SrB2O4 (space group Pbcn), at 300 K | r²SCAN | 50% thermal conductivity accumulation frequency: 138 1/cm
Ca$_3$Sc$_2$Ge$_3$O$_{12}$ (space group Ia$\bar{3}$d), T/K = 300 | r²SCAN | 50% thermal conductivity accumulation frequency: 54 1/cm | 90% thermal conductivity accumulation frequency: 171 1/cm
ordered In$_{1.5}$Ga$_{0.5}$O$_3$ (space group Ia$\bar{3}$), T/K = 600 | r²SCAN | 50% thermal conductivity accumulation frequency: 56 1/cm | 90% thermal conductivity accumulation frequency: 134 1/cm
AgScP$_2$O$_7$ (space group P2$_1$/c), T/K = 300 | r²SCAN | 50% thermal conductivity accumulation frequency: 156 1/cm | 90% thermal conductivity accumulation frequency: 477 1/cm
BaSi$_2$O$_5$ (space group C2/c), T/K = 300 | r²SCAN | 50% thermal conductivity accumulation frequency: 109 1/cm
ZnNiP4O12 (space group C2/c), at 600 K | r²SCAN+U | 50% thermal conductivity accumulation frequency: 58 1/cm | 90% thermal conductivity accumulation frequency: 437 1/cm
GaNb$_3$(PO$_4$)$_6$ (space group R3), T/K = 300 | r²SCAN | 50% thermal conductivity accumulation frequency: 80 1/cm | 90% thermal conductivity accumulation frequency: 234 1/cm
strontianite (SrCO$_3$), T/K = 300 | r²SCAN | 90% thermal conductivity accumulation frequency: 188 1/cm
Mg$_3$Si$_9$B$_{36}$C (space group R3m), T/K = 300 | r²SCAN | 50% thermal conductivity accumulation frequency: 269 1/cm
KAlP$_4$O$_{12}$ (space group C2/m), T/K = 600 | r²SCAN | 50% thermal conductivity accumulation frequency: 119 1/cm